{"compound": "VN (vanadium(III) nitride)", "space_group": "P6̄m2", "system": "Cd diffusion by exchange with a vacancy, on the N sublattice, in a pair with one N vacancy", "method": "DFT (r2SCAN)", "remark": "a structure wasn't relaxed in its final electronic state", "net Bader charge of the Cd atom in the transition state [e]": -0.40, "m_Cd at the TS [Bohr magnetons]": 0, "relaxation volume at the saddle point [Å3]": 20.3, "shortest Cd-V interatomic distance at the saddle point [angstrom]": 2.27, "shortest Cd-N interatomic distance at the saddle point [angstrom]": 2.62}
{"compound": "ZrB₂ (zirconium boride)", "space_group": "P6/mmm", "system": "Cd diffusion by exchange with a vacancy, on the Zr sublattice, in a pair with one Zr vacancy", "method": "DFT (r2SCAN)", "net Bader charge of the Cd atom in the transition state [e]": 0.46, "m_Cd at the TS [Bohr magnetons]": 0, "relaxation volume at the saddle point [Å3]": 4.1, "shortest Cd-B interatomic distance at the saddle point [angstrom]": 2.40, "shortest Cd-Zr interatomic distance at the saddle point [angstrom]": 2.72}